First-principles data

When a neutral gallium vacancy (next to 6 Fe, 7 Ga and 1 Zr) in ZrFe5Ga7 [C2] (simulation box of 26 atoms) is calculated with r²SCAN+rVV10, the density of states N(E) averaged over approximately EF ± 0.4 eV is 0.473 states/eV per atom, the spin polarisation near the Fermi level is -22.17 %, the net magnetic moment of the simulation cell (spin only) is 21.05 Bohr magnetons and the largest local spin magnetic moment μ_spin is 2.687 Bohr magnetons.
We ran HSE06 on a silver-for-copper substitution in La3Cu4Al4 [I-42m] (1 of 12 replaced) and found that its density of states N(E) averaged over approximately EF ± 0.4 eV is 0.439 states/eV per atom.
When ordered Sn0.5Ge0.5 [R3m] is calculated with r2SCAN, the density of states N(E) averaged over approximately EF ± 0.4 eV is 0.046 states/eV per atom.
When Ti5TaC5 [P-1] is calculated with PBEsol+U, the density of states N(E) averaged over approximately EF ± 0.4 eV is 0.353 states/eV per atom.
We ran LDA on Hf2RhNiCu2Al2 [P-4m2] and found that its density of states N(E) averaged over approximately EF ± 0.4 eV is 0.523 states/eV per atom.
When a silicon-for-aluminum substitution (next to 9 Al and 3 Cu) in CoCuAl4 [P3m1] (1 of 16 replaced) is calculated with r²SCAN+rVV10, the density of states N(E) averaged over approximately EF ± 0.4 eV is 0.411 states/eV per atom, the spin polarisation near the Fermi level is -22.04 %, the net magnetic moment of the simulation cell (spin only) is 3.725 Bohr magnetons and the largest local spin magnetic moment μ_spin is 1.069 Bohr magnetons.
We ran r2SCAN on Hg2Mo2Ni3Ir [I4mm] and found that its density of states N(E) averaged over approximately EF ± 0.4 eV is 0.661 states/eV per atom, its polycrystalline shear modulus in the Voigt-Reuss-Hill approximation is 66.16 GPa, its aggregate Young's modulus Y (VRH) is 177.4 GPa, its mixing enthalpy with respect to P4/mmm HgMoIr2 and P4/mmm HgMoNi2 is -0.388 meV/atom, its Poisson's ratio νH in the Hill approximation is 0.341 and its polycrystalline longitudinal sound velocity is 4.475 km/s.
We ran PBEsol on a silver-for-zinc substitution (next to 1 W, 5 Zn and 8 Zr) in Zr4WZn3 [P4/mmm] (1 of 12 replaced) and found that its density of states N(E) averaged over approximately EF ± 0.4 eV is 0.730 states/eV per atom.
When a chlorine-for-tellurium substitution (site 1 of 2) in Y8PtP3Te4 [R-3m] (with 25% chlorine) is calculated with HSE06, the density of states N(E) averaged over approximately EF ± 0.4 eV is 0.460 states/eV per atom.
When Ge substituting for Ga (site 4 of 5) in Ga5Al3N5P3 [P3m1] (1 in 15) is calculated with r²SCAN+SOC, the density of states N(E) averaged over approximately EF ± 0.4 eV is 0.094 states/eV per atom.
We ran rMS-RPBEl on a neutral zirconium antisite on the titanium site in Hf3ZrTi2N6 [P4/mmm] (simulation box of 48 atoms) and found that its density of states N(E) averaged over approximately EF ± 0.4 eV is 0.370 states/eV per atom.
When a molybdenum-for-ruthenium substitution in Sc3Ru2Co [C2/m] (1 of 8 replaced) is calculated with optPBE-vdW, the density of states N(E) averaged over approximately EF ± 0.4 eV is 0.719 states/eV per atom.
We ran r²SCAN+SOC on a gallium-for-platinum substitution (6-fold site) in LaPt4Ni [P-31m] (1 of 24 replaced) and found that its density of states N(E) averaged over approximately EF ± 0.4 eV is 0.715 states/eV per atom.
We ran HSE06 on a vanadium-for-platinum substitution in FeSi-type PtAl (1 of 16 replaced) and found that its density of states N(E) averaged over approximately EF ± 0.4 eV is 0.138 states/eV per atom, its spin polarisation near the Fermi level is 8.84 %, its net magnetic moment of the simulation cell (spin only) is 3.152 Bohr magnetons and its largest local spin magnetic moment μ_spin is 2.477 Bohr magnetons.
When a neutral N interstitial in Hf3B2Bi [P63/mmc] (36-atom cell) is calculated with LDA, the density of states N(E) averaged over approximately EF ± 0.4 eV is 0.398 states/eV per atom.
When Zn substituting for Si (site 2 of 3) in La2TiIr3Si4 [C222] (1 in 12) is calculated with vdW-DF2, the density of states N(E) averaged over approximately EF ± 0.4 eV is 0.723 states/eV per atom.
We ran MS0 on CoPtNi2 [I4/mmm] and found that its density of states N(E) averaged over approximately EF ± 0.4 eV is 0.733 states/eV per atom, its spin polarisation near the Fermi level is -55.67 % and its largest local spin magnetic moment μ_spin is 2.030 Bohr magnetons.
We ran r2SCAN on Ag6SnSb [Pmm2] and found that its density of states N(E) averaged over approximately EF ± 0.4 eV is 0.240 states/eV per atom and its mixing enthalpy with respect to Pmmn Ag3Sn and Pmmn Ag3Sb is 0.958 meV/atom.
When La6GeAs3S2 [P-1] is calculated with r2SCAN, the density of states N(E) averaged over approximately EF ± 0.4 eV is 0.258 states/eV per atom.
We ran HISS on a neutral Hf vacancy in HfNbRh6 [P4/mmm] (32-atom cell) and found that its density of states N(E) averaged over approximately EF ± 0.4 eV is 0.503 states/eV per atom.
When a neutral hafnium antisite on the tantalum site (site 1 of 5) in HfTa7C8 [P2/m] (simulation box of 32 atoms) is calculated with OFR2, the density of states N(E) averaged over approximately EF ± 0.4 eV is 0.297 states/eV per atom.
We ran r²SCAN+SOC on an indium-for-germanium substitution in A15 Mo3Ge (1 of 8 replaced) (remark: doubtful: the average over energy may be far from the value at the Fermi level itself, and can even change the other way) and found that its density of states N(E) averaged over approximately EF ± 0.4 eV is 0.488 states/eV per atom.
When Al substituting for In in BaInO3 [Pm-3m] (1 in 7) is calculated with HSE06 (remark: doubtful: the cell isn't fully relaxed), the density of states N(E) averaged over approximately EF ± 0.4 eV is 0.575 states/eV per atom.
When a tantalum-for-platinum substitution in NbSnPtS6 [P3m1] (1 of 4 replaced) is calculated with OFR2, the density of states N(E) averaged over approximately EF ± 0.4 eV is 0.349 states/eV per atom.